Computed values

## cubic diamond (carbon), substitutional boron, N_defect = 1e20 cm^-3, charge state -1, free-carrier scattering omitted
PBEsol (partly with r2SCAN force constants) + T-matrix and Boltzmann transport results
remark: the same calculation in r2SCAN missed its lab check on dopants that give free carriers
average defect scattering rate of 4 THz phonons from the force-constant difference alone: 0.0060 ns⁻¹
average defect scattering rate of 6 THz phonons from the force-constant difference alone: 0.031 ns⁻¹
average defect scattering rate of 8 THz phonons from the force-constant difference alone: 0.10 ns⁻¹
average defect scattering rate of 12 THz phonons from the force-constant difference alone: 0.68 ns⁻¹
average defect scattering rate of 16 THz phonons from the force-constant difference alone: 5.7 ns⁻¹
average defect scattering rate of 24 THz phonons from the force-constant difference alone: 12 ns⁻¹

## nitrogen on oxygen's site in a stack of monoclinic ZrO2(010) sandwiched between TiN(001) electrodes with 5.5 more oxygen atoms per nm², interface 1, m-ZrO2 side, 10.0 Å from the electrode's surface plane, site bonded to 3 Zr, 9.2×10¹³ /cm²
HSE06 results
remark: one site in one model
stable charge state for EF at the electrode Fermi level: -1 e
Bader electron transfer from the defect to the electrode: -0.37
N–Zr bond length, the shortest bond of the N atom: 1.98 Å
qB(N), the net Bader charge: -1.64 e

## low-density amorphous structure of InGaZnO4 at 5.24 grams per cubic centimetre, O atom (bonded to 2 In, 1 Ga and 1 Zn; 3.79 Å from the defect) at interstitial H (charge -1; as a hydroxyl; nearest metals Ga at 2.4 Å, Zn at 2.5 Å, Zn at 2.5 Å, In at 2.6 Å and In at 3.1 Å)
r²SCAN results
remark: not checked against measurements; a learned potential made the glass; metals trap two of the electrons, and in HSE06 such forms are almost never as stable as charge +1; includes a lasting rearrangement of the glass; without the cell's charged background, about 0.2 eV higher per unit of positive charge; with the core hole its sign may differ
initial-state O 1s core-level binding energy shift relative to the O average in the defect-free film: 0.04 eV
O 1s binding energy shift in the initial-state approximation, relative to the same atom without the defect: -0.22 eV

## ZrO2(-111) (monoclinic, clean surface), W atom (in F5W; bonded to 5 F, and to 2 O of the surface) of reacted WF6 (split into F5W (on O and Zr) and F (on Zr)), surface coverage 0.75 nm⁻²
PBEsol ΔSCF on r2SCAN+rVV10 geometries results
remark: its lab check passed, but had no case like this; its calibration, in a metal, may not carry over; other products may be lower; less sure, as electrons probably drifted into a level that the hole pulls down; functionals disagree widely; less sure for a transition metal in a compound
W 4f7/2 core-level binding energy (CLBE, from the surface's pre-adsorption vacuum level, aligned to one measured peak): 41.40 eV

## anatase TiO2 with 1 Ti replaced by Hf in a supercell of 8 formula units, (101) film coherently strained by 0% in plane, P-42m, crystal frame of undistorted anatase
LDA results
remark: the same calculation in PBEsol on the r2SCAN+rVV10 structure missed its lab check
aa component of the electronic dielectric tensor: 6.53
electronic dielectric constant ε∞ along b: 6.53
ε∞ (E ∥ c): 5.91

## interstitial N2 molecule in a-InGaO with In:Ga = 3:1, charge state 0, molecular N2, neither N atom bonded to a metal
r²SCAN results
remark: a learned potential made the glass
nitrogen–nitrogen bond length: 1.094 Å
highest local vibrational mode frequency of the defect (harmonic, frozen host): 2383 1/cm
avg. Bader charge per atom of that N: -0.05 e

## aqueous reaction of water with the SiO2 model cluster Si(OSiH3)(OH)F-OSiH3 that breaks the Si–O bond, competing associative path, not the lowest found, 3 extra explicit waters, pure water
r2SCAN-D4/SMD//B3LYP-D4 results
remark: this method missed its lab check
effective activation Gibbs energy at 25 °C (maximum rise above the lowest preceding minimum, reactants included): 49.3 kJ mol⁻¹

## copper (Fm-3m), freestanding 3.93-nm-thick (100)-oriented thin film, 22 ML, T = 300 K, I ∥ [001]
r²SCAN results
remark: not checked against measurements
ballistic conductance per unit width for a Fermi level shift of -0.2 eV: 52.9 G₀/nm
ballistic conductance per unit width for a Fermi level shift of -0.1 eV: 54.3 G₀/nm
ballistic conductance per unit width for a Fermi level shift of +0.1 eV: 55.7 G₀/nm
ballistic conductance per unit width for a Fermi level shift of +0.2 eV: 56.1 G₀/nm

## aqueous [Ce(SO4)2(H2O)6]⁻ ion, tricapped trigonal prismatic, doublet, ligand bound by 3 sulfuryl O; ligand, in any protonation state: sulfate
ωB97M-V/SMD//B3LYP-D4 with 12 explicit outer waters results
total intrinsic atomic orbital (IAO) charge on the outer waters: 0.00 e

## bixbyite In2O3 (Ia-3), Fe on In's site, S6-symmetric In site, charge +2, 3 unpaired electrons, no free-carrier scattering, 1e20 defects/cm³
r2SCAN + T-matrix and Boltzmann transport results
remark: this method missed its lab check on dopants that give free carriers; the defect's scattering is probably a little low; leaves out scattering by the defect's spin or reorientation; the change in the bonds probably reaches beyond the atoms calculated
average defect scattering rate of 0.5 THz phonons from the force-constant difference alone: 0.030 ns⁻¹
average defect scattering rate of 1 THz phonons from the force-constant difference alone: 0.43 ns⁻¹
average defect scattering rate of 1.5 THz phonons from the force-constant difference alone: 2.0 ns⁻¹
average defect scattering rate of 2 THz phonons from the force-constant difference alone: 6.7 ns⁻¹
average defect scattering rate of 3 THz phonons from the force-constant difference alone: 53 ns⁻¹
average defect scattering rate of 4 THz phonons from the force-constant difference alone: 82 ns⁻¹

## bare TiN(100), reaction HfI4 → HfI3* + I*, 1.16 nm² cell
RPBE//r2SCAN+rVV10 results
remark: r2SCAN+rVV10 missed its lab check on barriers
Ea from the adsorbed state: 0.95 eV
transition-state energy relative to the separated reactants: -0.38 eV

## O(2×1)/Mo(110) with threefold-hollow adsorption at θ_O = 0.5, surface O atom (bonded to 3 Mo, and to Al of the adsorbate; 0.2 Å above the adsorbate-free surface's top heavy atom; one of 2 alike) beside reacted AlMe3 (split into C2H6Al (on O) and CH3 (on Mo)), surface coverage 0.89 nm⁻²
RPBE ΔSCF on r2SCAN+rVV10 geometries results
remark: its lab check passed, but had no case like this; other products may be lower
O 1s BE (vs. EF, one-point calibration to experiment): 530.78 eV

## bare NiSi (010) substrate (Pnma axes, b < a, c), O atom (in OH; bonded to H, and to Si of the surface; donating an H bond to O) of reacted H2O2 (split into 2 × OH (on Si)), surface coverage 0.89 nm⁻²
r2SCAN on r2SCAN+rVV10 geometries results
remark: the thin slab distorts; the surface is metastable, as it has a lower form; other products may be lower
Bader charge on O in the ground state: -1.48 e
Bader charge of O with the core hole (hole charge included): -1.09 e
increase in the adsorbate's Bader electron population with the core hole (an overestimate of the charge transfer): 0.31

## hydroxylated monoclinic HfO2(001) surface bearing 7.6 bridging OH/nm², after 7.6 OH/nm² were substituted by F, 1.05 nm² supercell
r2SCAN+rVV10 results
remark: from a provisional projection
mean ICOHP of the intact Hf–O back bonds before modification, for surface Hf bonded to 2 F of the added atoms: -4.59 eV
back-bond strength as mean ICOHP after modification, intact Hf–O bonds of surface Hf bonded to 2 added F: -5.00 eV

## polar orthorhombic (Pca21) HfO2 with Ca on 3.12% of the cation sites and compensating vacancies on 1.56% of the O sites, (001) film at -1% biaxial strain, one quasi-random Hf31CaO63 cell
r²SCAN results
remark: not checked against measurements
a-axis lattice constant: 5.198 Å
lattice constant b: 4.983 Å
cell length c: 5.111 Å

## free-standing 2H-MoSe2 monolayer with an adsorbed K atom
HSE06 results
remark: depends on the cell's size; not checked against measurements
binding energy of the free neutral atom to the sheet (positive if bound): 1.28 eV